Simulation summary

* TiSn2Se6 (titanium tin selenide) in R-3, rhombohedral, ultrathin sheet, 1 layer: PBE+D3(BJ) density of states N(E) averaged over approximately EF ± 0.2 eV 0.341 states/eV per atom
* HfZr2N3 (hafnium zirconium nitride) in Immm, orthorhombic: DFT-r2SCAN density of states N(E) averaged over approximately EF ± 0.2 eV 0.308 states/eV per atom
* rock-salt titanium mononitride: DFT-PBEsol density of states N(E) averaged over approximately EF ± 0.2 eV 0.403 states/eV per atom, average band velocity magnitude at EF 7.338 10⁵ m/s
* MgCuAs in P4/nmm, (001) surface, 19.0 Å film: RPBE density of states N(E) averaged over approximately EF ± 0.2 eV 0.075 states/eV per atom
* HfSeTe in P3m1, trigonal, ultrathin sheet, 3 layers: LDA+SOC density of states N(E) averaged over approximately EF ± 0.2 eV 0.243 states/eV per atom
* TiSnS2Se2 in C2/m: PBE+D3(BJ) density of states N(E) averaged over approximately EF ± 0.2 eV 0.289 states/eV per atom
* In in P63/mmc, (10-10) surface, 5.8 Å film: PBE+D3 density of states N(E) averaged over approximately EF ± 0.2 eV 0.532 states/eV per atom
* WTiC2 (tungsten titanium carbide) in R-3m, rhombohedral: DFT-PBEsol density of states N(E) averaged over approximately EF ± 0.2 eV 0.306 states/eV per atom, average band velocity magnitude at EF 6.115 10⁵ m/s
* Ni2AuAlSb2 (nickel gold aluminum antimonide) in R3m, rhombohedral, (11-20) surface plane, 8.3 Å film: DFT (LDA) (remark: doubtful) density of states N(E) averaged over approximately EF ± 0.2 eV 0.572 states/eV per atom
* Pt3Te2 (platinum telluride) in I4/mmm, tetragonal, ultrathin sheet, 4 layers: rev-vdW-DF2 (remark: doubtful) density of states N(E) averaged over approximately EF ± 0.2 eV 0.431 states/eV per atom
* intermetallic InSn in Cmme, orthorhombic: DFT-r2SCAN density of states N(E) averaged over approximately EF ± 0.2 eV 0.440 states/eV per atom, average band velocity magnitude at EF 11.00 10⁵ m/s
* rock-salt SnAs in Fm-3m, (110) surface, 12.1 Å film: DFT-PBE (remark: doubtful) density of states N(E) averaged over approximately EF ± 0.2 eV 0.422 states/eV per atom
* intermetallic NiCu2 in Immm, orthorhombic, (001) surface plane, 11.2 Å film: PW91 (remark: doubtful) density of states N(E) averaged over approximately EF ± 0.2 eV 0.656 states/eV per atom
* intermetallic Ni3Sn4 in C2/m, monoclinic: DFT-PBEsol density of states N(E) averaged over approximately EF ± 0.2 eV 0.407 states/eV per atom
* W2MoSi6 (tungsten molybdenum silicide) in C2/m, monoclinic, (100) surface plane, 11.7 Å film: DFT-r2SCAN density of states N(E) averaged over approximately EF ± 0.2 eV 0.279 states/eV per atom
* intermetallic NiIn2 in I4/mcm, tetragonal: DFT-PBE (remark: doubtful) density of states N(E) averaged over approximately EF ± 0.2 eV 0.463 states/eV per atom